First-principles data

Q: What does DD-r2SCANH with spin-orbit coupling give for MgAs2O6 [P-31m]?
A: The smallest vertical gap relative to the band gap Eg, both from DD-r2SCANH is 0.12 eV.

Task: estimate the DD-r2SCANH with spin-orbit coupling result for La2O2Te [I4/mmm].
Answer: smallest vertical gap relative to the band gap Eg, both from DD-r2SCANH 0.16 eV